Simulation summary

1. NaY(CO₃)₂ (C2/c): r²SCAN splitting of the top two valence bands 0.38 eV
2. Ca₃Pt₂Zn₂P₄ (P-3m1): r²SCAN density of states at the Fermi level with spin-orbit coupling 0.24 per eV per atom, cohesive energy per atom with spin-orbit coupling (SOC) 4.06 eV per atom
3. Ca2Tc3O8 (C2/m): HSE06 calculated band gap 3.1 eV
4. KEuO₂ (P6₃/mmc): r²SCAN shifted to the HSE06 gap ordinary refractive index at 589 nm 1.91, refractive index for 589 nm light polarised parallel to the c-axis 1.75
5. Ba₃Fe₂PtO₉ (P6₃mc): r²SCAN with spin–orbit coupling magnetocrystalline anisotropy energy per unit volume -0.85 MJ/m³, E_MAE -0.53 meV per magnetic atom
6. TlCrSnTe₄ (Pm): r²SCAN+rVV10 net magnetic moment μ 0.0 μB/atom
7. KAgPuBr5 (C2/c): HSE06 calculated band gap 3.2 eV
8. BiPtO₃ (P2₁/m): r²SCAN density-of-states mass of conduction electrons 2.8 m₀, electron effective density of states (Nc) at room temperature 1.2e+20 per cm³, E_CB2 − E_CB1 0.02 eV, effective hole mass 1.5 m₀, hole DOS effective mass 1.5 m₀, effective density of states in the valence band at room temperature 4.4e+19 per cm³
9. Zr₃Ti (Pmmn): r²SCAN CIELAB lightness L* 83, CIELAB red-green coordinate a* 0.00, b* coordinate in CIELAB colour space 1, C* (CIELAB color) 1
10. Li₃Al₂CrO₆ (C2/m): r²SCAN+U shifted to the HSE06 gap photon energy at which the direct absorption coefficient reaches 1 μm⁻¹ 5.95 eV, calculated blueshift of the absorption onset from the bandgap 0.25 eV, photon energy at which the direct absorption coefficient reaches 10 μm⁻¹ 7.05 eV, absorption coefficient at 589 nm from direct transitions 0.00 per μm, ideal solar cell efficiency η (thickness L = 0.5 μm, direct absorption) 0.0 %
11. Y₂MgIn (Fm-3m): r²SCAN interband ε2 at 0.5 eV 0.21, interband ε2 at 0.75 eV 28, interband ε2 at 1 eV 24, interband ε2 at 1.25 eV 36, interband ε2 at 1.5 eV 28, interband ε2 at 2 eV 24
12. Ti₄ZnC₂S (P-6m2): r²SCAN interband ε2 at 0.5 eV 47, interband ε2 at 0.75 eV 41, interband ε2 at 1 eV 34, interband ε2 at 1.25 eV 25, interband ε2 at 1.5 eV 18, interband ε2 at 2 eV 15